We ran PBEsol+SOC on tetragonal AlAg2H5 (space group P4/mmm, No. 123) (with the lattice vectors of Na2AlH5) and found that its DOS within ~0.2 eV of EF is 0.069 states/eV per atom.
When tetragonal CoNiCaC2 (space group I-4m2, No. 119) is calculated with PBEsol+SOC, the DOS within ~0.2 eV of EF is 0.674 states/eV per atom.